DFT results

[HSE06] Cd7ZnS8 (Amm2): calculated largest energy gap near the Fermi level = 2.192 eV, calculated energy separation between the highest filled and lowest empty states = 2.192 eV
[HSE06] Hf₃S₃Se₂Te, atomically thin sheet: conduction band minimum below the vacuum level = 4.74 eV
[TM] NbS (P3m1, no. 156), Re-for-Nb substitution (Re_Nb), 1 in 18 (remark: doubtful: it includes the strain energy of another functional's geometry): energy of substitution = 3.04 eV
[MACE-MPA-0 (machine-learned potential)] InN (F-43m, no. 216), Nb-for-In substitution (Nb_In), 1 in 16: energy of substitution = -1.11 eV
[HSEsol] (001) ReTl₂Cl₂Br₄ surface (C2/m, no. 12), 5.9 Å film (remark: not the ground state): IP = 6.81 eV
[PBEsol] ScPdSi (Pnma), (001) surface, 11.2 Å film: density of states within about 0.2 eV of the Fermi energy = 0.777 states/eV per atom
[EAM (force field)] (001) AlCoTi surface (Cmcm, no. 63), 4.0 Å film: specific surface energy = 1.43 J/m^2
[LDA] Al₃GaN₂As₂ (Pm, no. 6), neutral N-site vacancy (V_N) (next to 4 Al), 32-atom cell, from the pure elements (remark: doubtful: it includes the strain energy of another functional's geometry): formation enthalpy = 4.01 eV